Simulation summary

crystal, space group, system, theory, volume per atom [Å³/atom]
tetragonal Ca-La-Zn compound CaLaZn, I4mm, +1.6% uniaxial strain along [100], r²SCAN, 31